Calculated properties

Q: What does Stillinger-Weber (force field) give for Cd3STe2 (Imm2)?
A: The cell volume per atom is 31 A^3/atom.

Q: What does DFT (PBEsol) give for triclinic YZr4O9 (P1) (at p = 10 GPa)?
A: The cell volume per atom is 11 A^3/atom.